DFT results

| Formula | Symmetry | Case | Method | Site spin magnetisation (Voronoi-cell integration) [electrons] |
|---|---|---|---|---|
| monoclinic hafnium oxide | P21/c | Ca_Hf–N_O, charge +2, spin 1/2, on the O site with 3 Hf at a mean 2.08 Å, about C1 symmetry, nucleus: Hf with 7 O at 2.05 to 2.22 Å and 1 N at 2.60 Å, 2.6 Å from the atom with the most spin | r²SCAN on HSE06 geometries | 0.013 |
| 4H-silicon carbide | - | C_Si–Ti_Si, 4H polytype, charge -1, spin 1/2, on the quasi-cubic site of Si and the quasi-cubic site of Si, about C1 symmetry, nucleus: Si with 4 C at 1.84 to 1.90 Å, 3.17 Å from the atom with the most spin | PBEsol on HSE06 geometries | 0.009 |